gaseous As(OH)(OiPr)2, name: hydroxydiisopropoxyarsine / ωB97M-V//ωB97X-D3(BJ) / As(4p) character of the attached electron's orbital after anion fragmentation: 69 % / O(2p) character of the attached electron's orbital after anion fragmentation: 26 % / rms radius of the added electron's orbital after fragmentation of the anion: 1.8 Å